r²SCAN predicts that FeAlO4 [I41md] has a ΔH_f of -2.03 eV/atom.
BEEF-vdW gives MnRhO₄ [P2₁] (remark: doubtful: it includes the strain energy of another functional's geometry) a ΔH_f of -1.12 eV/atom.